Y3MgCu8 (space group R3m); r²SCAN; resistivity times mean free path along worst axis 18.0 ×10⁻¹⁶ Ω m²
Ca3MgZn4 (space group P4/mmm); r²SCAN; resistivity times mean free path along worst axis 14.2 ×10⁻¹⁶ Ω m²